Simulation summary

substitutional P on one S site with an adjacent S vacancy on the opposite side of free-standing monolayer 2H-WS2 | rev-vdW-DF2 (remark: a lower bound, as the guest's own compounds aren't counted; not checked against measurements) | formation energy in the neutral charge state in the W-rich limit, with P referenced to black P: 2.47 eV | formation energy in the neutral charge state in the S-rich limit, with P referenced to black P: 4.96 eV
Si(100)-(2×1), with one H on each dimer atom, etch step (*O)2(*SiH)SiH + HCl(g) → (*O)(*SiH)SiHCl + *OH (HCl breaking the Si-O back bond; O inserted in two of its back bonds), 1.18 nm² cell | transition-state theory on HSE06-D3(BJ)//r2SCAN+rVV10 with a ωB97M-V cluster correction (remark: r2SCAN+rVV10 missed its lab check on barriers) | log10 of the reaction rate per free site in s⁻¹ from the gas phase at 1 Torr and 25 °C: -5.4 | log10 of the reaction rate per free site in s⁻¹ from the gas phase at 1 Torr and 250 °C: -2.1 | log10 of the reaction rate per free site in s⁻¹ from the gas phase at 1 Torr and 600 °C: -0.3 | log10(k/s⁻¹) for barrier crossing from the adsorbed state at 25 °C: 0.0 | log10(k/s⁻¹) for barrier crossing from the adsorbed state at 250 °C: 5.0 | log10(k/s⁻¹) for barrier crossing from the adsorbed state at 600 °C: 7.6
ScAl7N8 (space group No. 8), P-for-N substitution, an ordered alloy, on the 2a site with 4 Al neighbours at a mean 1.94 Å, in the growth that favours it most, with chemical potentials relative to the elements of -2.08 eV for P and -3.05 eV for N | r2SCAN with HSE06 band edges (remark: not converged with the cell's size; the host itself is unstable; the chemical potentials are unsure; not checked against measurements) | E_form at the VBM (q = -1): 7.75 eV
monoclinic ZrO2 (space group No. 14), Ru-for-Zr substitution, net spin 1 μB at charge -3 and 0 μB at charge -4, in a metastable form at charge -3 | hybrid DFT (HSE06) (remark: one charge is never the lowest (negative U)) | ΔQ (-3/-4): 7.95 amu^½ Å | ΔR_max between charge states -3 and -4: 0.97 Å
H-covered Ge(111), reaction SiCl4(g) + H* → SiCl3* + HCl(g) (exchange with a surface group; the two bonds swap partners) at a surface Ge atom, 1.25 nm² cell | HSE06-D3(BJ)//r2SCAN+rVV10 with a ωB97M-V cluster correction (remark: not checked against measurements) | surface reaction barrier from the adsorbed reactant, E_act: 2.55 eV | energy of the transition state above the separated reactants: 2.20 eV | Ea,rev (from adsorbed products): 2.18 eV | energetic span δE, max(Ej − Ei) with state j after state i, desorption included: 2.55 eV
zinc blende CdS, Ag-for-Cd substitution | hybrid DFT (HSE06) (remark: a lower state may be missing) | emission FWHM at 300 K for electron capture in charge state 0: 0.28 eV
a-InGaZnO (In:Ga:Zn = 3:1:1), Zn atom (bonded to 4 O; 3.26 Å from the defect) at an O vacancy (charge 0; the missing O was bonded to 3 In; nearest metals In at 1.7 Å, In at 2.0 Å, In at 2.6 Å, Zn at 3.3 Å and In at 3.6 Å) | DFT (r2SCAN) (remark: such values missed their lab check; a learned potential made the glass) | ⁶⁷Zn quadrupole coupling C_Q (eQV_zz/h): 19.9 MHz | EFG asymmetry parameter η: 0.19
gaseous TeCl4, name: tellurium tetrachloride | ωB97M-V//ωB97X-D3(BJ) | Cl(3p) character of the hole left by vertical ionisation: 77 % | Te(5p) character of the hole left by vertical ionisation: 11 % | Te(5s) character of the hole left by vertical ionisation: 10 % | root-mean-square radius of the orbital emptied on vertical ionisation: 2.4 Å
gas-phase reaction InMe2(iBu) → InHMe2 + Me2C=CH2 | transition-state theory on CCSD(T)//PBE0-D3(BJ) (remark: not checked against measurements) | log10 of the first-order rate coefficient at the high-pressure limit, in s⁻¹, at 200 °C: -2.7 | log10 of the first-order rate coefficient at the high-pressure limit, in s⁻¹, at 300 °C: 0.0 | log10 of the first-order rate coefficient at the high-pressure limit, in s⁻¹, at 400 °C: 1.9
gaseous TeH⁺, triplet, cation of: tellurium monohydride | r2SCAN-D4//ωB97X-D3(BJ) (remark: the singlet is spin-contaminated, so the true gap is probably about twice this) | singlet energy relative to the triplet (without ZPE): 0.37 eV
S at the Σ11 (113)[1-10] symmetric tilt grain boundary in fcc Cu, one solute atom per 0.85 nm² | RPBE (remark: only its sign in r2SCAN was checked against measurements) | Rice-Wang ΔW_sep per solute, no solute migration to a better surface site after cleavage (< 0 embrittling): -1.52 eV
gas-phase dissociative ionization e⁻ + c-C2H4O → C2H3O⁺ (SMILES [CH]1CO1) + H + 2 e⁻, parent molecule: ethylene oxide | B2GP-PLYP-D3(BJ)//ωB97X-D3(BJ) (remark: this method's mean absolute error is over its lab check's limit) | thermodynamic threshold energy at 0 K: 11.85 eV
bare, unpassivated amorphous InGaZnO4, C atom (in CH3AlCl; bonded to 3 H and Al) of reacted AlMe2Cl (split into CH3AlCl (on O) and CH3 (on O)), coverage 0.86 per nm² | r2SCAN ΔSCF on r2SCAN+rVV10 geometries (remark: its lab check passed, but had no case like this; one small patch, and a learned potential made the glass; other products may be lower) | C 1s core-electron binding energy (CEBE) from the adsorbate-free substrate's vacuum level on a scale anchored to one measured line: 289.38 eV
MgF2(110), reaction Mg* + 2 F* + SiCl4(g) → Mg vacancy + MgFCl(g) + SiFCl3(g) at a top Mg atom (originally bonded to 5 F), 1.58 nm² cell | RPBE//r2SCAN+rVV10 (remark: r2SCAN+rVV10 missed its lab check on which materials etch) | overall reaction energy per atom removed: 3.73 eV
CuAl2 (space group No. 140), Zr-for-Al substitution | optB86b-vdW on r2SCAN geometries (remark: not checked against measurements) | solution energy of Zr relative to bulk Zr and bulk Al: -0.61 eV
a-InGaZnO (In:Ga:Zn = 5:1:6), In atom (neighbours O at 2.12, 2.14, 2.17, 2.27, 2.33 and 2.41 Å; nearest metal Zn at 3.02 Å), defect-free, quenched sample 4 | DFT (r2SCAN) (remark: not checked against measurements; a learned potential made the glass) | initial-state indium 1s core-electron binding energy minus its mean value in the film without defects: 0.09 eV
CH3CCH on Si-terminated CoSi2(111) | detailed balance with unit sticking on r2SCAN+rVV10//rev-vdW-DF2 (remark: the same calculation in rev-vdW-DF2 missed its lab check on binding energies) | log10(k_des/s⁻¹) at 200 °C: -9.9 | log10(k_des/s⁻¹) at 300 °C: -5.1 | log10(k_des/s⁻¹) at 400 °C: -1.7
the gas-phase abstraction Ru(PhEt)(chd) + CH3 → Ru(cyclo[C(CH2CH2)CHCHCHCHCH])(chd) + CH4, PhEt: ethylbenzene, chd: 1,3-cyclohexadiene | ωB97M-V//ωB97X-D3(BJ) (remark: this method missed its lab check on activation energies) | doublet TS enthalpy relative to isolated reactants (T = 298 K): 54.7 kJ/mol
the reaction SiH2* → SiH* + H* on Si-terminated MnP-type RhSi(011) (axes b < a < c) | r2SCAN+rVV10//rev-vdW-DF2 (remark: not checked against measurements) | reaction energy at infinite separation of the adsorbed species: 0.00 eV
CH3C(CH2)CH2* decomposition to tmm* and H* over Ru(10-15), tmm: trimethylenemethane | optB88-vdW//rev-vdW-DF2 (remark: not checked against measurements) | reaction energy at infinite separation of the adsorbed species: -0.25 eV
Ru2Si (space group Pnma), 0.2 at.% excess Ru | r2SCAN + dilute-defect thermodynamics (remark: this method missed its lab check on diffusion in compounds) | effective activation energy of Ru vacancy diffusion along the c axis at 300 °C (formation + migration): 3.59 eV | effective activation energy of Si vacancy diffusion along the c axis at 300 °C (formation + migration): 4.40 eV | effective activation energy of Ru interstitial diffusion along the c axis at 300 °C (formation + migration): 4.21 eV
polar orthorhombic (Pca21) HfO2 with Si on 6.25% of the cation sites, (001) film at -3% biaxial strain, one quasi-random Hf30Si2O64 cell, lowest unconstrained path found for polarization reversal in 32 formula units | DFT (PBEsol) (remark: not checked against measurements) | switching barrier Eb: 24.4 meV per formula unit
CH3CCHC(CH2)O* → CH3CCHCCH2* + O* on the Si-terminated NiSi2(111) surface | optB88-vdW//rev-vdW-DF2 (remark: the same calculation in rev-vdW-DF2 missed its lab check; the barrier may be too low, as DFT didn't follow the whole path) | activation energy (Ea) relative to the adsorbed reactant state: 0.82 eV
gas-phase reaction AsH2Et → AsH + C2H6 | transition-state theory on ωB97M(2)//PBE0-D3(BJ) (remark: not checked against measurements; the products need a change of spin) | log10 of the first-order rate coefficient at the high-pressure limit, in s⁻¹, at 200 °C: -9.1 | log10 of the first-order rate coefficient at the high-pressure limit, in s⁻¹, at 300 °C: -5.1 | log10 of the first-order rate coefficient at the high-pressure limit, in s⁻¹, at 400 °C: -2.3
Pca2₁ Hf0.5Zr0.5O2 with 6.25% Gd on cation sites, compensated by vacancies on 1.56% of O sites, (111) film at 0% biaxial strain, one quasi-random Hf15Zr15Gd2O63 cell, single domain, axis 1 the long one and 3 along the polarization as counted from fluorite | DFT (PBEsol) (remark: not checked against measurements) | stiffness tensor element c11: 357 GPa | stiffness tensor element c22: 368 GPa | stiffness tensor element c33: 363 GPa | stiffness tensor element c23: 124 GPa | stiffness tensor element c13: 115 GPa | stiffness tensor element c12: 145 GPa
α-quartz SiO2(0001) with 9.7 nm⁻² geminal silanols, after F substitution of 6.3 nm⁻² OH, 1.44 nm² cell | RPBE//r2SCAN+rVV10 | modification-induced vacuum level shift, measured against the potential deep inside the slab: 0.47 eV
Ir (space group No. 225), unsupported (111) film with a thickness of 0.67 nm, made, 3 atomic layers, with 7.8 O atoms/nm² adsorbed in an ordered layer on the top face | RPBE on rescaled r2SCAN geometries (remark: functionals differ widely on its moments) | highest atom-resolved magnetic moment: 0.00 μ_B
BaIr2P2 (space group No. 139), r2SCAN structure | r2SCAN + Boltzmann transport with a constant relaxation time (remark: this method missed its lab check on Hall coefficients for a constant mean free path; a component's sign depends on the scattering that is assumed) | low-field Hall coefficient R0 for H ∥ a at T = 295 K: 0.517 ×10⁻¹⁰ m³/C | low-field ordinary RH (295 K, H ∥ c): -1.00 ×10⁻¹⁰ m³/C | direction-averaged ordinary low-field Hall coefficient RH at 295 K (negative for electrons): 0.010 ×10⁻¹⁰ m³/C
TiN (space group No. 225), (100) cleavage, cut between atomic planes 2.12 Å apart, with Ti and N outermost on both sides | DFT (r2SCAN) | traction at a rigid opening displacement of 0.15 Å: 23.0 GPa | traction at a rigid opening displacement of 0.3 Å: 31.0 GPa | traction at a rigid opening displacement of 0.39 Å: 31.9 GPa | traction at a rigid opening displacement of 0.45 Å: 31.5 GPa | traction at a rigid opening displacement of 0.6 Å: 28.5 GPa | traction at a rigid opening displacement of 0.8 Å: 22.5 GPa
a-HfO2 slab with 6.7 surface OH per nm², reaction Hf(NMe2)4 → HfC8H24N4(H)* (in which the surface's O-H bond parts, with what it took from the surface in brackets; Hf(NMe2)4 = tetrakis(dimethylamido)hafnium) at a full inhibitor layer of pivalic acid (bound by tBuCOOH + OH* → C5H9O2* + H2O; 3.3 per nm²), 1.19 nm² cell, gas at 10 Pa | transition-state theory on r2SCAN+rVV10 (remark: not checked against measurements; an unconfirmed saddle; one patch of a glass that a learned potential made; with estimated vibrations) | log10 of the prefactor of the reaction from the adsorbed state in s⁻¹ at 250 °C: 9.9 | lg(k/s⁻¹) for the reaction starting from the adsorbed state, 250 °C: -6.1
isolated neutral Rb–Ta diatomic system, lowest electronic state found, relative to the separate atoms | scalar-relativistic Hartree-Fock (remark: not checked against measurements; lacks spin-orbit coupling, which matters here) | interaction energy ΔE_int at 1.1 Å: 152.8 eV | interaction energy ΔE_int at 1.2 Å: 102.7 eV | interaction energy ΔE_int at 1.3 Å: 69.56 eV | interaction energy ΔE_int at 1.4 Å: 47.84 eV | interaction energy ΔE_int at 1.5 Å: 33.27 eV | interaction energy ΔE_int at 1.6 Å: 23.33 eV
a Ga vacancy with added 3 H near the interface of amorphous HfO2 on amorphous InGa3Zn2O8, 3.0 Å into the amorphous InGa3Zn2O8 from interface 1 | HISS (remark: one site in one model; includes a wider rearrangement of the stack; the same calculation in HSE06 missed its lab check) | Fermi level above the amorphous InGa3Zn2O8 VBM at which charge states +3 and 0 have equal formation energy: 2.11 eV